Calculated properties

GW (G₀W₀@PBE) predicts that ordered Cd0.5Mg0.5Te [#156] has a calculated bandgap of 2.06 eV.